rev-vdW-DF2 gives substitutional Zn on the In site in freestanding InSe monolayer (remark: not checked against measurements) a formation energy when neutral (from hcp Zn and solid In) of 0.72 eV.
transition-state theory on optB88-vdW//r²SCAN+rVV10 predicts that the reaction Si-H* + SiHCl3 → Si-Cl* + SiH2Cl2 on H-passivated Si(100)-2×1 with each dimer atom bonded to one H (1.18 nm² cell, gas at 10 Pa) (remark: r2SCAN+rVV10 missed its lab check on sticking probabilities) has an activation energy of the reaction from the adsorbed state, from the local Arrhenius slope at 250 °C of 1.48 eV, a log10(k/s⁻¹) from the adsorbed state at 250 °C of -1.8, a common logarithm of the rate coefficient for the reverse process (per second) at 250 °C of -1.6 and a lg of the reactive collision probability at the surface at 250 °C of -14.8.
scalar-relativistic Hartree-Fock gives the isolated neutral F–Kr diatomic system (lowest electronic state found, relative to the separate atoms) (remark: not checked against measurements) an E_int at R = 0.45 Å of 915.9 eV, an E_int at R = 0.5 Å of 682.1 eV, an E_int at R = 0.6 Å of 400.3 eV, an E_int at R = 0.7 Å of 238.2 eV, an E_int at R = 0.8 Å of 140.0 eV and an E_int at R = 0.9 Å of 83.02 eV.
ωB97X-D3(BJ) predicts that the gas-phase ligand exchange MoF6 + BH3 → MoHF5 + BH2F has a molar activation entropy from infinitely separated reactants along the singlet reaction path at 1 bar and 298 K of -120.2 J/(mol K) and a zero-point energy correction to the activation enthalpy from separated reactants (singlet pathway) of 10.8 kJ/mol.
PBEsol predicts that α-PbO2-type TiO2 with 1 La for Ti and 1 F for O in 16 formula units (lowest arrangement found, stress-free) (remark: the same calculation in r2SCAN+rVV10 missed its lab check; the rutile cell is partly reconstructed; the rutile cell can't hold a distortion that may lower it; the α-PbO2-type cell is partly reconstructed; these methods wrongly put other TiO2 phases below rutile; the α-PbO2-type cell's phonons weren't tested) has a total energy with respect to the rutile phase of -44.2 meV per formula unit.
ωB97M-V/C-PCM//B3LYP-D4 predicts that the oxidation of the Ge-Sn bond in the GeSn cluster model GeF3-SnH3 by aqueous peracetic acid (3 further explicit waters, etchant at 1 mol/L, an alternative to the lowest path found, multistep oxidation) (remark: this method missed its lab check; rough, as a constrained structure stands in for a saddle) has an effective activation Gibbs energy at 25 °C (maximum rise above the lowest preceding minimum, reactants included) of 85.6 kJ/mol.
ωB97X-D3(BJ) predicts that gaseous RhH(acac)(cod)I (acac: acetylacetonate, cod: 1,5-cyclooctadiene) has a molecular dipole moment of 5.94 D.
PBE0-D3(BJ)//ωB97X-D3(BJ) gives gaseous LaCl2(OiPr) (name: dichloro(isopropoxo)lanthanum) (remark: not checked against measurements) a vertical ionization energy of 9.57 eV, an IE_ad of 8.94 eV, an electron affinity at the fixed neutral geometry of 0.99 eV, an adiabatic electron affinity of 1.04 eV and a vertical detachment energy of the anion of 1.20 eV.
scalar-relativistic MP2 predicts that the isolated neutral As–Tl diatomic system (lowest electronic state found, head-on collision, by centre-of-mass energy) (remark: not checked against measurements) has a closest-approach distance at 300 eV of 0.939 angstrom.
PBEsol on r²SCAN geometries predicts that Au_i diffusion in MoSi2 (molybdenum disilicide) in I4/mmm (remark: not checked against measurements; may not be converged with the cell's size) has a highest saddle-point energy along the Au diffusion path relative to bulk Au of 7.20 eV.
r²SCAN + Boltzmann transport with a constant mean free path predicts that CaAu2Ge2 in I4/mmm (r2SCAN structure) (remark: not checked against measurements) has a transverse orbital magnetoresistance Δρ/ρ at Bλ = 100 T nm (averaged over three axes) of 0.89 %, a transverse orbital magnetoresistance Δρ/ρ at Bλ = 1000 T nm (averaged over three axes) of 25 %, an orbital Δρ_∥/ρ_0 averaged over three axes at Bℓ = 100 T·nm of 0.25 % and an orbital Δρ_∥/ρ_0 averaged over three axes at Bℓ = 1000 T·nm of 8.0 %.
ωB97M-V/SMD//B3LYP-D4 gives the aqueous cleavage of the Ge-O bond of Ge(OH)3-OGeH3 (a cluster model of GeO2) by F⁻ (3 further explicit waters, etchant at 1 mol/L, associative path) (remark: this method missed its lab check) a gas-phase electronic component of the free-energy barrier at 25 °C of -60.8 kJ/mol, a contribution of implicit solvation to the free energy of activation at 25 °C of 64.2 kJ/mol, a zero-point energy contribution to the Gibbs free energy of activation at 25 °C of 3.2 kJ/mol, a thermal enthalpy contribution to the Gibbs free energy of activation at 25 °C of -7.6 kJ/mol and an entropic barrier −TΔS‡ at 25 °C of 74.3 kJ/mol.
rev-vdW-DF2 predicts that the elementary step TiI2* + H* ⟶ TiI* + HI* on Al-terminated γ-phase TiAl(110) (remark: this method missed its lab check; only an estimate, as no saddle converged) has an energy barrier measured from the isolated adsorbed reactants of 2.36 eV.
B2GP-PLYP-D3(BJ)//ωB97X-D3(BJ) predicts that the gas-phase dissociative electron attachment e⁻ + Ru(allyl)2 → Ru(allyl) + allyl⁻ (remark: not checked against measurements; a ground state's spin is unsure) has a thermochemical threshold at 0 K of 2.87 eV.
scalar-relativistic MP2 predicts that the isolated neutral Sc–W diatomic system (lowest electronic state found, classical scattering by the repulsive part of the potential, by centre-of-mass energy) (remark: not checked against measurements; less sure, as one determinant describes the pair poorly; far from CCSD(T), as second order isn't enough) has a transport cross section at 100 eV of 4.00 Å², a transport cross section at 300 eV of 2.59 Å², a transport cross section at 1000 eV of 1.47 Å² and a transport cross section at 3000 eV of 0.778 Å².
scalar-relativistic r²SCAN gives the isolated neutral Ti–Cd diatomic system (lowest electronic state found) a HOMO energy at 2.2 Å of -3.73 eV, a HOMO energy at 2.4 Å of -3.57 eV and a HOMO energy at 2.6 Å of -3.43 eV.
ωB97M-V//ωB97X-D3(BJ) predicts that the ionizing electron–HfCl4(AsH3) collision in the gas phase that yields the HfCl4 cation, a neutral AsH3 fragment and 2 free electrons (remark: not checked against measurements) has a thermochemical threshold at 0 K of 11.69 eV.
PBEsol predicts that 12.5 cat.% Nb-doped tetragonal ZrO2 (P42/nmc) with compensating vacancies on 3.12% of cation sites (stress-free, one quasi-random Zr27Nb4O64 cell) (remark: not checked against measurements) has a smallest of the three pseudocubic lattice parameters of 5.050 angstrom, an intermediate-length cell edge in the pseudocubic setting of 5.064 angstrom and a longest pseudocubic lattice parameter of 5.207 angstrom.
r²SCAN-D4//ωB97X-D3(BJ) predicts that the dissociation of gaseous PCl into P and Cl atoms (remark: not checked against measurements) has a bond dissociation energy (BDE) at 0 K of 3.51 eV.
RPBE on r²SCAN geometries predicts that Cu_i in amorphous Ta4N (relaxed from the largest voids, mean over sites) (remark: not checked against measurements; a learned potential made the glass) has a formation energy in the Cu-rich limit (bulk Cu reference) of -0.16 eV.
r²SCAN+rVV10 predicts that a C atom (bonded to 2 H and 2 C; C-C 1.52 to 1.53 Å) of intact adsorbed HexSH on pristine W(110) (coverage 0.88 per nm²) (remark: at best metastable, as a reacted form is lower) has a length of the C–H bond of 1.10 angstrom and a height along the surface normal, measured from the adsorbate-free slab's topmost heavy atom of 4.5 angstrom.
r²SCAN on HSE06 geometries gives a pair made of a C vacancy and a Si vacancy in 4H-silicon carbide (4H polytype, charge 0, spin 1, on the hexagonal site of Si and the quasi-cubic site of C, about Cs symmetry, nucleus: C with 3 Si at 1.83 Å, with the most spin, mean of 3 alike) (remark: the ground state is unsure; in a test radical the isotropic part was over 25% off the all-electron value) an isotropic ¹³C hyperfine coupling constant of 84.1 MHz and a dipolar part of the ¹³C hyperfine interaction, (A∥ − A_iso)/2 of 23.5 MHz.
scalar-relativistic r²SCAN predicts that an isolated pair of neutral Cd and Hg atoms (lowest electronic state found) has a HOMO energy at 2.6 Å of -5.07 eV, a HOMO energy at 2.8 Å of -5.22 eV and a HOMO energy at 3 Å of -5.36 eV.
r2SCAN gives an O atom (bonded to 3 Ga; 2.74 Å from the defect) at interstitial H (charge -1; as H on metal; nearest metals Zn at 1.6 Å, Ga at 2.2 Å, Ga at 2.4 Å, Ga at 2.9 Å and Ga at 3.0 Å) in amorphous Ga-Zn-O with Ga:Zn = 1:1 (remark: such values missed their lab check; a learned potential made the glass; usually not the lowest form at this charge) a ¹⁷O QCC (C_Q) of 5.81 MHz and an electric field gradient asymmetry parameter of 0.17.
transition-state theory on r²SCAN+rVV10 gives one HCl molecule in porous organosilicate glass (SiCOH) with a CH3:Si ratio of 2:3 (Si27C18O45H54 model) (remark: not checked against measurements; the glass is a bond-switching model; uncertain by an order of magnitude or more; a real film may be far more permeable; in some cells a lower path may be missing, or the top is approximate, as no saddle converged, or the gas only turns or shifts at the saddle) a median log10 gas permeability over 5 cells (mol·m⁻¹·s⁻¹·Pa⁻¹, dilute limit, 200 °C) of -11.3 and a median log10 gas permeability over 5 cells (mol·m⁻¹·s⁻¹·Pa⁻¹, dilute limit, 400 °C) of -11.8.
RPBE predicts that L12 NbZn3 (remark: not checked against measurements) has a ρ₀λ figure of merit in the constant-mean-free-path approximation of 15.4 ×10⁻¹⁶ Ω m².
LC-ωPBE-D3(BJ)/SMD//B3LYP-D4 gives the aqueous cleavage of the Si-Si bond of Si(SiH3)(PH2)(OH)-SiH3 (a cluster model of silicon with phosphorus) by F⁻ (3 further explicit waters, etchant at 1 mol/L, associative path) (remark: this method missed its lab check) a ΔG_RC relative to isolated reactants (T = 25 °C) of 26.7 kJ/mol, a ΔG‡(TS1) vs. separated reactants (Si–F formation, 25 °C) of 51.2 kJ/mol, a Gibbs energy change from the separated reactants to the first intermediate (adduct) at 25 °C of 38.4 kJ/mol, a Gibbs free energy of TS2 (Si–Si bond cleavage) relative to the separated reactants at 25 °C of 90.4 kJ/mol, a relative Gibbs energy ΔG of INT2 (bond cleaved, incoming group bound to the central atom, 25 °C, separated reactants as zero) of 70.3 kJ/mol and a Gibbs free energy of TS3 (H transfer) relative to the separated reactants at 25 °C of 71.5 kJ/mol.
transition-state theory on rev-vdW-DF2//r²SCAN+rVV10 predicts that HfCl4 adsorbed on a full inhibitor layer of bis(dimethylamino)dimethylsilane (bound by SiMe2(NMe2)2 + H* → SiC4H12N* + C2H7N; 1.7 per nm²), less one molecule per cell, on amorphous HfO2 with 6.7 OH/nm² (1.19 nm² cell, gas at 10 Pa) (remark: not checked against measurements; one patch of a glass that a learned potential made; with estimated vibrations) has a common logarithm of the fraction of sites occupied by the intact molecule at equilibrium at 250 °C, disregarding reactions of 0.0.
PBEsol on rescaled r²SCAN geometries gives a free-standing 0.41 nm thick (111) film of Cu (copper) in Fm-3m (2 atomic layers, 300 K, current along [1-21]) (remark: not checked against measurements) a ballistic conductance per unit width G/W of 6.52 G₀/nm, a ballistic electrical conductance divided by cross-section area of 1.23 ×10¹⁵ S/m², a conductance per unit cross section relative to bulk in the ballistic limit of 1.08 and a σ/σ_bulk (same constant τ) of 1.08.
r²SCAN+rVV10 predicts that a free-standing fluorite-type CeO2 (Fm-3m) nanosheet with (100) faces and 6 cation layers (with 1 H2O taken up on each face per 29 Å² cell) (remark: not checked against measurements) has an energy relative to the bulk cubic (fluorite, Fm-3m) phase and free H2O at 0 K of 285.6 meV per cation.
scalar-relativistic r²SCAN predicts that the isolated neutral Na–Si diatomic system (lowest electronic state found, spin-unrestricted) has a ⟨S²⟩ at 0.8 Å of 3.75, a ⟨S²⟩ at 0.9 Å of 3.75, a ⟨S²⟩ at 1 Å of 3.75, a ⟨S²⟩ at 1.1 Å of 3.75, a ⟨S²⟩ at 1.2 Å of 3.75 and a ⟨S²⟩ at 1.3 Å of 3.75.
ωB97M-V//ωB97X-D3(BJ) predicts that the oxidative addition reaction MoCl4 + H2 → MoH2Cl4 in the gas phase (remark: this method missed its lab check on activation energies; part of the path wasn't followed, so the barrier may be higher) has a H(TS) − ΣH(isolated reactants) at 298 K for the singlet path of 212.3 kJ/mol.